Computed values

perovskite SrTiO3 with 1 Ce for Ti in 8 formula units, stress-free, space group R3, pseudocubic axes a ≤ b ≤ c by GGA-PBEsol (remark: not checked against measurements) → unit cell parameter a 3.956 Å, cell length b 3.956 Å, unit-cell edge length c 3.956 Å, formula unit volume V_fu 61.91 Å^3, average M–X–M angle between connected octahedra 162.4 degrees
(Mg, O)-codoped rock-salt Al₀.₆₇Sc₀.₃₃N with 2.08% of the cations replaced by Mg and 2.08% of the anions by O, fully relaxed Al₃₁Sc₁₆MgN₄₇O supercell, one special quasi-random structure by DFT-LDA (remark: not checked against measurements) → a lattice parameter 4.181 Å
layer-doped Pca21 HfO₂ (Al cation fraction 6.25%, adjacent cation planes parallel to the ab plane filled in succession, charge compensated by vacancies on 1.56% of the O sublattice), Hf₃₀Al₂O₆₃ supercell, cell shape and volume relaxed to zero stress by r²SCAN (remark: not checked against measurements) → a lattice parameter 5.241 Å, b-axis length 5.016 Å, cell parameter c 5.050 Å
polar Pca2₁ phase of Hf₀.₅Zr₀.₅O₂ with 6.25 cat.% Y and F on 3.12% of anion sites, fully relaxed Hf₁₅Zr₁₅Y₂O₆₂F₂ supercell, one special quasi-random structure by r²SCAN+rVV10 (remark: not checked against measurements) → a lattice parameter 5.267 Å, b-axis length 5.058 Å, cell parameter c 5.088 Å
Zn/Ti co-doped zinc-blende AlN (4.17% Zn and 4.17% Ti, as fractions of cation sites), fully relaxed Al₄₄Zn₂Ti₂N₄₈ supercell, one special quasi-random structure by r²SCAN (remark: not checked against measurements) → a lattice parameter 4.389 Å
polar o-HfO₂ with 6.25% of the cations replaced by Y and 1.56% of the O sites left vacant as compensation, fully relaxed Hf₃₀Y₂O₆₃ supercell, one special quasi-random structure by r²SCAN → a lattice parameter 5.261 Å, b-axis length 5.046 Å, cell parameter c 5.088 Å
Mg/Si co-doped zinc-blende AlN (12.5% Mg and 12.5% Si, as fractions of cation sites), fully relaxed Al₃₆Mg₆Si₆N₄₈ supercell, one special quasi-random structure by DFT-LDA (remark: not checked against measurements) → a lattice parameter 4.351 Å
wurtzite AlN with Mg on 8.33% of the cation sites and Hf on 8.33% of the cation sites, stress-free, one quasi-random Al40Mg4Hf4N48 cell by DFT-LDA (remark: not checked against measurements) → a lattice parameter 3.155 Å, cell parameter c 4.962 Å